First-principles data

When MgPbTi2O6 (No. 25) is calculated with MACE-MPA-0 (machine-learned potential), the mean atomic volume is 13.7 Å³/atom.

When Sr2PdPtBi2 (No. 7) is calculated with SOGGA, the mean atomic volume is 27.6 Å³/atom.

We ran PET-OMat-S (machine-learned potential) on Hf2NbAs (No. 123) and found that its mean atomic volume is 19.1 Å³/atom.

When RbSnS2F (No. 11) is calculated with WC, the mean atomic volume is 23.8 Å³/atom.

When TiSn3O8 (No. 71) is calculated with r²SCAN, the mean atomic volume is 11.7 Å³/atom.

We ran WC on Cs2CaGeCl6 (Fm-3m) and found that its mean atomic volume is 30.0 Å³/atom.

When MnMoN2 (No. 194) is calculated with r²SCAN (remark: not the ground state), the mean atomic volume is 10.1 Å³/atom.

We ran r²SCAN on Rb3CdH5 (No. 140) and found that its mean atomic volume is 21.4 Å³/atom.

We ran MS-PBEl on pyrite-type GeN2 (No. 205) and found that its mean atomic volume is 8.6 Å³/atom.

When Ti3Fe2Ga3 (No. 189) is calculated with r²SCAN, the mean atomic volume is 14.2 Å³/atom.

We ran r²SCAN on Zr2AsPTeSe (No. 8) and found that its mean atomic volume is 21.2 Å³/atom.

We ran r²SCAN on ZrV2Nb3 (No. 44) and found that its mean atomic volume is 17.4 Å³/atom.

We ran PBEsol on Sc3TlC (No. 221) and found that its mean atomic volume is 18.3 Å³/atom.

We ran r²SCAN on BaAgPO4 (No. 82) and found that its mean atomic volume is 18.9 Å³/atom.

When Ti3NbN4 (No. 139) is calculated with HISS, the mean atomic volume is 9.5 Å³/atom.

When SrAg4Hg (P-6m2) is calculated with PBEsol, the mean atomic volume is 21.5 Å³/atom.